Computed values

formula, symmetry, case, measured, theory, remark, energy of formation [eV/atom]
BeLi2F4, #121, -, BeLi2F4 (R-3): formation enthalpy -2274 kJ/mol (298 K), r2SCAN, -, -3.25
Pd5Cu, #65, -, -, PET-OMat-S (machine-learned potential), -, -0.05
AlNbF8, #38, -, -, WC, doubtful: it includes the strain energy of another functional's geometry, -3.16
P4SeO7, P-1, -, -, rev-vdW-DF2, -, -1.64
Zr2Pt3, #139, -, -, PBEsol, -, -1.05
C14H10Ga2Cl4O4, #2, -, -, r2SCAN+D4, -, -0.54
ZrSi3CGe3, P3m1, -, -, PET-OMAD-S (machine-learned potential), -, 0.00
NiIn5, P4/mmm, -, -, WC, -, 0.03
Na6CuS4, #186, -, -, PET-OMat-S (machine-learned potential), -, -0.90
Zr4N4AtI3, #2, -, -, PET-MAD-S 1.6+D3(BJ) (machine-learned potential), -, -1.76
TiP-type HfAs, -, -, -, r2SCAN, -, -1.16
Ru2O2BrCl3, C2, -, -, vdW-DF-cx, doubtful: it includes the strain energy of another functional's geometry, -0.90
Pb3SnCd2Te6, #164, "0% unlike-species pairs, P-3m1 ordering", -, MACE-MPA-0 (machine-learned potential), -, -0.37
Hf2N2Se, P63/mmc, -, -, SevenNet-l3i5 (machine-learned potential), -, -1.71
MnRh2Al, P4/mmm, -, -, r2SCAN, -, -0.84
W2Ru2Cu3Ni, Cm, -, -, r2SCAN, -, 0.22